DFT results

crystal, case, functional, remark, thermodynamic transition level (+1/0) with respect to the valence band maximum of orthorhombic HfO₂ [eV]
an O vacancy with added 2 F near the interface of orthorhombic HfO2(100) on amorphous SiO2, 0.3 Å into the orthorhombic HfO2 from interface 1, TASK, one site in one model; a metastable level in HSE06; the same calculation in HSE06 missed its lab check, 0.37